Compound  System  Method  Average Born effective charge of Li [e]  Average Born effective charge of Zr [e]  Average Born effective charge of O [e]
monoclinic (P21/c) ZrO2 with Li on 6.25% of the cation sites and compensating vacancies on 4.69% of the O sites  stress-free, one quasi-random Zr30Li2O61 cell  r2SCAN+rVV10  1.16  5.20  -2.60